Computed values

crystal & symmetry & system & theory & computed width of the largest electronic gap close to E$_F$ [eV] & computed occupied-unoccupied gap [eV] \\
\hline
Y3Sc2InN6 & Cm & Pb substituting for Y (site 2 of 3), 1 in 6 & DFT-HSE06 & 0.601 & 0.000 \\
LiCa2ReO6 & C2/m & - & DFT-HSE06 & 3.387 & 3.387 \\
O$_6$Ra$_2$SbSc & Fm$\bar{3}$m, no. 225 & Ti substituting for Sc, substituted fraction x = 1/4 & DFT-r2SCAN & 3.019 & 0.000 \\
InSbSe$_5$Sn$_2$ & P2$_1$, no. 4 & Bi substituting for Sn (2-fold site), substituted fraction x = 1/8 & DFT-HSE06 & 0.830 & 0.000 \\
CdHg$_2$Te$_3$ & Pmm2, no. 25 & neutral interstitial Hg, simulation box of 24 atoms & DFT-HSE06 & 0.521 & 0.521 \\
AgBGeO4 & I-4 & neutral B vacancy, 28-atom cell & mBJ & 1.892 & 0.567 \\
Cu$_2$O$_3$ & Fdd2, no. 43 & - & HISS & 2.384 & 2.384 \\
Co$_3$Si$_7$ & Im$\bar{3}$m, no. 229 & Ge substituting for Si (4-fold site), doped with 3.57% germanium & DFT-HSE06 & 0.407 & 0.407 \\